DFT results

Sr2Mn4SnSi3 (space group Amm2); BEEF-vdW; net magnetization 0.78 μB/atom
NpAsSe (space group P4/nmm); PBEsol+SOC; net magnetization 1.06 μB/atom
Co2Mn2Y (space group I4/mmm, no. 139), +0.5% biaxial strain in the (110) plane; r2SCAN meta-GGA (remark: doubtful); net magnetization 0.00 μB/atom
Al3Np (space group Pm-3m, no. 221), +1.5% uniaxial strain along [110]; DFT (PBEsol) (remark: not the ground state); net magnetization 0.97 μB/atom